[LC-ωPBE-D3(BJ)/SMD//B3LYP-D4] the aqueous oxidation of the Si-H bond of Si(SiH3)2(OH)-H (a cluster model of silicon) by H2O2 with F⁻, 3 further explicit waters, etchant at 1 mol/L, its parts already together, an alternative to the lowest path found, multistep oxidation (remark: this method missed its lab check): Gibbs energy barrier at 25 °C (largest rise from the reactants or any minimum reached first) = 125.5 kJ/mol
[r2SCAN on r2SCAN+rVV10 geometries] bare Si0.5Ge0.5(100), with buckled dimers (p(2×2)), C atom (bonded to O, and to Si of the surface) of intact adsorbed CO, coverage 0.82 per nm² (remark: one random arrangement of the alloy): Bader charge of C (ground state) = 0.64 e
[optB88-vdW//rev-vdW-DF2] reaction MoHCp(CO)3* → MoHCp(CO)2* + CO* on Mo(110) precovered with 9.1 NH per nm², 1.75 nm² cell (remark: the same calculation in rev-vdW-DF2 missed its lab check on clean surfaces' barriers; an adsorbed state may be short-lived; it may split as it lands; the layer has a lower arrangement that the search missed): activation barrier from the adsorbed reactant = 0.24 eV
[HSE06 on r2SCAN geometries] amorphous In-Ga-Zn-O (In:Ga:Zn = 3:1:1), O atom (bonded to 2 In, 1 Ga and 1 Zn; 3.22 Å from the defect) at interstitial H (charge +1; as a hydroxyl; nearest metals Ga at 2.4 Å, In at 2.6 Å, Ga at 2.6 Å, In at 2.9 Å and In at 2.9 Å) (remark: such values missed their lab check; a learned potential made the glass): quadrupole coupling C_Q of ¹⁷O = -2.75 MHz
[r2SCAN meta-GGA] cubic yttrium(III) oxide, defect pair of a Ge substitutional on Y and an O monovacancy, charge -3, on the Y site with 6 O at 2.25 to 2.33 Å, atom: Ge with 1 O at 1.94 Å and 2 Y at 2.81 to 2.88 Å, part of the defect: Bader charge of Ge (ground state) = -0.98 e
[HSE06 hybrid DFT] wurtzite GaN [P63mc], Fe on Ga's site next to Zn on Ga's site, charge 0, spin 2, about C1 symmetry, nucleus: Fe with 4 N at 1.87 to 1.95 Å, part of the defect and with the most spin (remark: transition-metal guests' couplings missed their lab check; the orbital term is left out, and may be large): principal ⁵⁷Fe hyperfine value (smallest in size) = -11.9 MHz, principal ⁵⁷Fe hyperfine value (middle in size) = -15.5 MHz, principal ⁵⁷Fe hyperfine value (largest in size) = -18.0 MHz, core-polarization part of the isotropic ⁵⁷Fe hyperfine coupling = -31.6 MHz
[rev-vdW-DF2//r2SCAN+rVV10] hydroxylated m-HfO₂(001) (7.6 bridging OH nm⁻²), reaction O-H* + O-AlMe2* → (O)2AlMe* + CH4 (later ligand exchange; following O-H* + AlMe3 → O-AlMe2* + CH4; the grafted Al is bonded to two O and one OH of the surface), 1.06 nm² cell (remark: r2SCAN+rVV10 missed its lab check on barriers; other bonds change too): reverse barrier (from the adsorbed products) = 1.78 eV
[rev-vdW-DF2] low-cristobalite SiO₂(101) (single-silanol coverage: 4.9 nm⁻²), band of the O-H stretch of OH bonded to Hf and Si (one mode per cell) at the reacting site after the step Hf-O-H* + ZnEt2 → Hf-O-ZnEt* + C2H6 (earlier: HfCl4 binds at O-H and loses Cl as HCl, then H2O replaces the grafted group's Cl with OH, releasing HCl (three times)), 1.6 nm² cell (remark: the product may have lower forms): mean length of the stretching bonds = 0.980 Å
[r2SCAN with semicore states] amorphous In-Ga-Zn-O (In:Ga:Zn = 5:1:6), Zn atom (bonded to 4 O at 1.91 to 2.13 Å), defect-free, quenched sample 6 (remark: such values missed their lab check; a learned potential made the glass): quadrupole coupling C_Q of ⁶⁷Zn = 38.7 MHz
[r2SCAN meta-GGA] amorphous ternary oxide containing gallium and zinc in a mole ratio of 1 to 2, Zn atom (bonded to 4 O; 3.14 Å from the defect) at interstitial H (charge -1; as a hydroxyl; nearest metals Zn at 2.4 Å, Zn at 2.6 Å, Zn at 2.6 Å, Zn at 2.6 Å and Zn at 2.7 Å) (remark: such values missed their lab check; a learned potential made the glass; metals trap two of the electrons, and in HSE06 such forms are almost never as stable as charge +1; includes a lasting rearrangement of the glass): quadrupole coupling C_Q of ⁶⁷Zn = 18.5 MHz, field-gradient asymmetry η = 0.15
[LAK on r2SCAN geometries] amorphous In-Ga-Zn-O (In:Ga:Zn = 1:3:6), Ga atom (bonded to 4 O at 1.81 to 1.90 Å), defect-free, quenched sample 5 (remark: such values missed their lab check; a learned potential made the glass): quadrupole coupling C_Q of ⁷¹Ga = -10.3 MHz
[r2SCAN+rVV10] Ge(100)(2×1)-H, one H atop each dimer atom, etch step (*Ge)2(*GeH)GeH + H(g) → (*Ge)(*GeH)GeH2 + *Ge• (H• breaking the Ge-Ge back bond), 1.28 nm² cell (remark: this method missed its lab check on barriers; no saddle was found; semilocal DFT tends to lower or remove radicals' barriers): activation barrier (from the start of the path) = 0.00 eV